At the HSE06 level, Sc₃AlO₆ (space group No. 206) shows a computed band-gap energy of 4.80 eV.